DFT results

At the DFT-HSE06 level, Sc₄Ti₃SnO₁₄ (scandium titanium tin oxide) (R-3m, #166) shows a calculated minimum direct band gap of 4.33 eV.

According to r2SCAN+rVV10, CuCd₂GaTe₄ (copper cadmium gallium telluride) (I-4, #82) has a calculated minimum direct band gap of 0.77 eV.